Calculated properties

Al4P2AsSb [No. 111] | PBEsol | mean electron effective mass 0.20 electron masses
ZnSnO2 [No. 99], at 1.5 gigapascals | PBE+D3(BJ) | mean electron effective mass 0.47 electron masses